DFT results

[r²SCAN] La₂ZnGa (P4/mmm): bare plasma frequency ω_pl = 3.47 eV, root-mean-square Fermi velocity = 3.62 ×10⁵ m/s, λ × ρ_0 = 18.4 ×10⁻¹⁶ Ω m², lowest plasma frequency ω_p = 3.24 eV, maximum plasma frequency = 3.89 eV, figure of merit ρλ along the optimal transport axis = 16.6 ×10⁻¹⁶ Ω m²
[r²SCAN+U+rVV10] CsPbCo2Br8 (R-3): bare plasma frequency ω_pl = 0.59 eV, root-mean-square Fermi velocity = 0.83 ×10⁵ m/s, λ × ρ_0 = 126 ×10⁻¹⁶ Ω m², lowest plasma frequency ω_p = 0.38 eV, maximum plasma frequency = 0.67 eV, figure of merit ρλ along the optimal transport axis = 101 ×10⁻¹⁶ Ω m²
[r²SCAN] Y₃Hf₃Rh₉Si₂ (P6̄2m): bare plasma frequency ω_pl = 3.09 eV, root-mean-square Fermi velocity = 5.13 ×10⁵ m/s, λ × ρ_0 = 27.3 ×10⁻¹⁶ Ω m², lowest plasma frequency ω_p = 1.53 eV, maximum plasma frequency = 4.91 eV, figure of merit ρλ along the optimal transport axis = 11.5 ×10⁻¹⁶ Ω m²
[r²SCAN] VNiPt (Imm2): bare plasma frequency ω_pl = 5.01 eV, root-mean-square Fermi velocity = 3.98 ×10⁵ m/s, λ × ρ_0 = 8.27 ×10⁻¹⁶ Ω m², lowest plasma frequency ω_p = 2.88 eV, maximum plasma frequency = 6.61 eV, figure of merit ρλ along the optimal transport axis = 4.86 ×10⁻¹⁶ Ω m²
[r²SCAN] CaPd3Ga5 (Cmcm): bare plasma frequency ω_pl = 4.17 eV, root-mean-square Fermi velocity = 6.36 ×10⁵ m/s, λ × ρ_0 = 19.2 ×10⁻¹⁶ Ω m², lowest plasma frequency ω_p = 2.75 eV, maximum plasma frequency = 5.16 eV, figure of merit ρλ along the optimal transport axis = 13.6 ×10⁻¹⁶ Ω m²
[r²SCAN] Y₂Pt₃Si₂ (Pbam): bare plasma frequency ω_pl = 2.42 eV, root-mean-square Fermi velocity = 4.13 ×10⁵ m/s, λ × ρ_0 = 36.5 ×10⁻¹⁶ Ω m², lowest plasma frequency ω_p = 1.93 eV, maximum plasma frequency = 3.01 eV, figure of merit ρλ along the optimal transport axis = 24.8 ×10⁻¹⁶ Ω m²
[r²SCAN] Zr₆AlN (R3̄): bare plasma frequency ω_pl = 2.73 eV, root-mean-square Fermi velocity = 2.57 ×10⁵ m/s, λ × ρ_0 = 17.7 ×10⁻¹⁶ Ω m², lowest plasma frequency ω_p = 2.51 eV, maximum plasma frequency = 3.11 eV, figure of merit ρλ along the optimal transport axis = 12.9 ×10⁻¹⁶ Ω m²
[r²SCAN] La2Mg5Ag5 (Pmmm): bare plasma frequency ω_pl = 3.92 eV, root-mean-square Fermi velocity = 4.54 ×10⁵ m/s, λ × ρ_0 = 16.1 ×10⁻¹⁶ Ω m², lowest plasma frequency ω_p = 3.57 eV, maximum plasma frequency = 4.42 eV, figure of merit ρλ along the optimal transport axis = 12.8 ×10⁻¹⁶ Ω m²
[r²SCAN] Ba2AgZn3 (Fmmm): bare plasma frequency ω_pl = 3.87 eV, root-mean-square Fermi velocity = 5.19 ×10⁵ m/s, λ × ρ_0 = 18.8 ×10⁻¹⁶ Ω m², lowest plasma frequency ω_p = 3.58 eV, maximum plasma frequency = 4.06 eV, figure of merit ρλ along the optimal transport axis = 18.5 ×10⁻¹⁶ Ω m²
[r²SCAN] ZrTiInAl (P4mm): bare plasma frequency ω_pl = 3.71 eV, root-mean-square Fermi velocity = 3.63 ×10⁵ m/s, λ × ρ_0 = 14.7 ×10⁻¹⁶ Ω m², lowest plasma frequency ω_p = 2.31 eV, maximum plasma frequency = 4.24 eV, figure of merit ρλ along the optimal transport axis = 11.2 ×10⁻¹⁶ Ω m²
[r²SCAN] BaLaAl₄ (F4̄3m): bare plasma frequency ω_pl = 4.12 eV, root-mean-square Fermi velocity = 5.87 ×10⁵ m/s, λ × ρ_0 = 18.2 ×10⁻¹⁶ Ω m²
[r²SCAN+rVV10] Ba3Y3ScTe8 (R-3m): bare plasma frequency ω_pl = 2.69 eV, root-mean-square Fermi velocity = 5.57 ×10⁵ m/s, λ × ρ_0 = 38.2 ×10⁻¹⁶ Ω m², lowest plasma frequency ω_p = 2.55 eV, maximum plasma frequency = 2.76 eV, figure of merit ρλ along the optimal transport axis = 37.3 ×10⁻¹⁶ Ω m²
[r²SCAN] Ba₂Zr₂O₅ (Imma): bare plasma frequency ω_pl = 0.45 eV, root-mean-square Fermi velocity = 2.24 ×10⁵ m/s, λ × ρ_0 = 573 ×10⁻¹⁶ Ω m², lowest plasma frequency ω_p = 0.09 eV, maximum plasma frequency = 0.62 eV, figure of merit ρλ along the optimal transport axis = 332 ×10⁻¹⁶ Ω m²
[r²SCAN] Ba2MgPt3Ga4 (P-4m2): bare plasma frequency ω_pl = 3.89 eV, root-mean-square Fermi velocity = 4.52 ×10⁵ m/s, λ × ρ_0 = 15.3 ×10⁻¹⁶ Ω m², lowest plasma frequency ω_p = 2.91 eV, maximum plasma frequency = 4.30 eV, figure of merit ρλ along the optimal transport axis = 12.5 ×10⁻¹⁶ Ω m²
[r²SCAN] Ni₁₅Zn₄Ga (P4/mmm): bare plasma frequency ω_pl = 4.58 eV, root-mean-square Fermi velocity = 3.75 ×10⁵ m/s, λ × ρ_0 = 10.4 ×10⁻¹⁶ Ω m², lowest plasma frequency ω_p = 4.20 eV, maximum plasma frequency = 4.76 eV, figure of merit ρλ along the optimal transport axis = 9.54 ×10⁻¹⁶ Ω m²
[r²SCAN] SrPt4Sn (F-43m): bare plasma frequency ω_pl = 3.54 eV, root-mean-square Fermi velocity = 4.06 ×10⁵ m/s, λ × ρ_0 = 16.4 ×10⁻¹⁶ Ω m²